DFT results

| crystal | space group | system | theory | remark | result |
|---|---|---|---|---|---|
| Zr5Fe4Co | P4/mmm | - | PBEsol+DMFT | - | max. long-lived d moment (PM state) 0.512 μ_B; maximum short-time (τ = 0) d-shell moment 1.768 μ_B; quasiparticle mass enhancement 1/Z 1.696 |
| Sr2OsH6(110) | Fm-3m | film thickness 5.3 Å | HSE06 hybrid DFT | - | IP 4.31 eV |
| ZrSn2Se6 | - | antimony incorporated on the selenium sublattice in a sheet, site fraction 1/24 | r2SCAN meta-GGA | doubtful: a label or description may not fit the structure that was computed | ⟨d⟩ from the doped site to its 3 NNs 2.741 angstrom |
| Au5Sb3 | Pmm2 | neutral vacant antimony site (site 1 of 3), calculated in a cell of 32 atoms | optB88-vdW | - | density of states within about 0.4 eV of the Fermi energy 0.401 states/eV per atom |
| Pt4Pd3 | Immm | neutral Pd vacancy (next to 2 Pd and 10 Pt), 35-atom cell, Pd-rich | r2SCAN+SOC | doubtful: it includes the strain energy of another functional's geometry | defect formation enthalpy ΔHf 1.06 eV |
| MgZn3Sn2SO7 | Cm | middle dopant pair | r2SCAN meta-GGA | - | E_int of the pair (< 0 for attraction) -0.865 eV |
| stannite Ag2ZnSnS4 | - | cadmium incorporated on the silver sublattice, site fraction 1/8 | r2SCAN meta-GGA | - | substitution energy E_sub -0.22 eV |
| Sr3PdCu(010) | P21/m | film thickness 8.3 Å | r2SCAN+rVV10 | - | surface energy γ 0.76 J m-2 |
| Ag2Cu3Al8 | Cmmm | - | r2SCAN+rVV10 | - | density of states within about 0.4 eV of the Fermi energy 0.239 states/eV per atom |
| wurtzstannite Cu2ZnSnS4 | - | germanium incorporated on the tin sublattice, site fraction 1/4 | HSE06 hybrid DFT | - | calculated largest Eg near the Fermi energy 1.445 eV; calculated energy separation between the highest filled and lowest empty states 1.445 eV |
| BaCuSi | P4/nmm | - | GGA-PBEsol | - | V/N 26.9 Å³ per atom |
| Pd2InSb | P21/c | - | GGA-PBEsol | - | formation energy from the elements -0.50 eV/atom |
| Ba2SrRuO6 | I4/m | - | r2SCAN meta-GGA | not the ground state | density of states within about 0.4 eV of the Fermi energy 0.340 states/eV per atom; spin polarization near the Fermi level 97.85 %; largest local magnetic moment (spin contribution) 1.204 μ_B |
| InPd2SbBi | C2/m | - | r2SCAN meta-GGA | - | formation energy from the elements -0.36 eV/atom |
| CaAu6Ga2 | P-31m | - | r2SCAN meta-GGA | - | cell parameter a 5.663 angstrom; lattice parameter c 6.927 angstrom |
| CaPd2GeSi | I4mm | - | GGA-PBEsol | - | elastic modulus C33 171.5 GPa; elastic modulus C44 44.29 GPa; Poisson's ratio νH in the Hill approximation 0.348; vL (polycrystal) 4.838 km s⁻¹; polycrystalline shear wave velocity 2.336 km s⁻¹; Debye temperature (elastic) 300.2 K |
| Sr4CaO5 | I4/m | - | MACE-MPA-0+D3(BJ) (machine-learned potential) | - | bulk modulus B0 93 GPa |
| La3AuGa3Ge2 | P-62m | (10-10) surface, 6.3 Å film | HSE06 hybrid DFT | - | calculated band gap Eg 0.00 eV |
| Ba2Cu3AgO4 | C2/m | - | HSE06 hybrid DFT | - | photon energy at which the absorption coefficient reaches 10 μm⁻¹ 3.541 eV; R at 589 nm 15.85 %; n(589 nm) 2.323; extinction coefficient at 589 nm 0.000; n(193 nm) 1.795; extinction coefficient at 193 nm 1.083 |
| Pb4SSe3 | Pmm2 | - | rVV10 | - | Hill shear modulus 26.04 GPa; Young's modulus E in the Hill approximation 65.79 GPa; Poisson's ratio νH in the Hill approximation 0.263 |
| CaY2Al9 | R-3m | neutral yttrium-on-aluminum antisite defect (site 2 of 3), pure-element reservoirs, 48-atom supercell | PET-OMAD-S (machine-learned potential) | - | defect formation enthalpy ΔHf -0.05 eV |
| CaAg2TeSe4 | Imma | - | HSE03 | - | density of states within about 0.4 eV of the Fermi energy 0.248 states/eV per atom |
| Nb3WSeTe7 | Cm | Sb substituting for Nb (site 2 of 3), 1 in 9 | HSEsol | - | density of states within about 0.4 eV of the Fermi energy 0.468 states/eV per atom |
| CsMgInAs2(010) | C2/m | film thickness 6.6 Å | AM05 | - | surface energy γ 0.48 J m-2 |